Calculated properties

1. LuNiGa2 (Cmcm): r2SCAN density 9.54 g/cm³, energy above competing phases -44 meV/atom, cohesive energy 4.35 eV/atom, states at Fermi level 0.33 per eV per atom